crystal  symmetry  system  theory  remark  net μ_spin per cell [Bohr magnetons]  largest local spin magnetic moment μ_spin [Bohr magnetons]
monoclinic SnAl6ZnN8  Pm, no. 6  neutral N vacancy (site 3 of 6), 32 atoms/cell  TPSS  doubtful: the moment doesn't fit the electron count, so bands are partly filled on this k-mesh  0.704  0.068
Hg4Se3Te  P3m1  Ag substituting for Hg (site 1 of 4), 1 in 16  PBEsol0  doubtful  0.007  0.001
triclinic ordered AlTa0.5Nb0.5N2O  P1, no. 1  neutral N vacancy (site 4 of 4), 30 atoms/cell  r2SCAN+D3(BJ)-ATM  -  1  0.212
rhombohedral ordered Mg0.5Cd0.5SnO3  R3, no. 146  Cu incorporated on the Mg sublattice, 1-in-4 replacement  DFT (PBE)  -  0.996  0.618